First-principles data

C9H19B10N (space group P-1) by r2SCAN + SOC → valence spin splitting 0.00 meV, valence spin splitting coefficient α 0.00 eV Å, conduction spin splitting 0.00 meV, conduction spin splitting coefficient α 0.00 eV Å
SnAgAu₂ (space group Fm3̄m) by r²SCAN → volume 19.3 Å³/atom
SnGa₂Zn₂ (space group I4/mmm) by r²SCAN → mean Bader basin volume (Zn) 16.2 Å³, mean Bader basin volume (Ga) 17.9 Å³, mean Bader basin volume (Sn) 25.4 Å³
Ti3ZnC (space group Pm-3m) by r²SCAN → reflectance (450 nm) 51 %, reflectance (550 nm) 57 %, reflectance (633 nm) 54 %, reflectance (650 nm) 55 %
UCr5P3 (space group P21/m) by r²SCAN → volume 14.3 Å³/atom
Ti₂VO₆H (space group P2₁/c) by r2SCAN+U → site moments (V) 1.50 μB
tetragonal PbTeO₃ by r²SCAN → electron density of states mass 0.88 m_e, effective density of conduction states at 300 K 2.1e+19 per cm³, distance to the next conduction band 0.06 eV, hole mass 2.4 m_e, hole density of states mass 6.3 m_e, effective density of valence states at 300 K 3.9e+20 per cm³
Ti₈MgO₁₆ (space group P1) by HSE06 → sizes of the largest moments within atomic spheres (Ti) 0.62 μB
PtRhW (space group Imm2) by r²SCAN → states at Fermi level with spin-orbit coupling 0.55 per eV per atom, cohesive energy with spin-orbit coupling 6.29 eV/atom
PuKFr₂Br₆ (space group Fm3̄m) by r2SCAN+U → electrons per atom (filled shells, K 3p) 6.0, band centre from the valence band top (filled shells, K 3p) -12.63 eV, electrons per atom (filled shells, Pu 6d) 1.9, electrons per atom (filled shells, Pu 5f) 5.3, band centre from the valence band top (filled shells, Pu 5f) -0.56 eV, electrons per atom (filled shells, Br 4p) 5.5
Sn₂ZnSr₃ (space group Pnma) by r²SCAN → states at the Fermi level per eV per atom of its element (Sr 4d) 0.41, states at the Fermi level per eV per atom of its element (Zn 3d) 0.005, states at the Fermi level per eV per atom of its element (Sn 5s) 0.008, states at the Fermi level per eV per atom of its element (Sn 5p) 0.28
Ni4CuAl5 (space group P4/mmm) by r²SCAN → unscreened plasma energy of free electrons 6.46 eV, least unscreened plasma energy over polarisations 5.81 eV, lowest plasmon 17.78 eV, sunlight absorbed by an opaque piece 37 %, daylight through a 10 nm film 26 %, width of hyperbolic range 0.00 eV
Cr₆BC₃ (space group Amm2) by r²SCAN → elastic constant (C44) 182 GPa, elastic constant (C55) 171 GPa, elastic constant (C66) 146 GPa
UYO₄ (space group R3̄m) by r2SCAN+U → largest spin moment within a sphere 0.86 μB
Sr8Sn2Ge (space group C2/m) by r²SCAN → magnetisation 0.10 T, spin polarisation at Fermi level 70 %
Li4CeCu3F12 (space group Im-3) by r2SCAN+U → volume 10.2 Å³/atom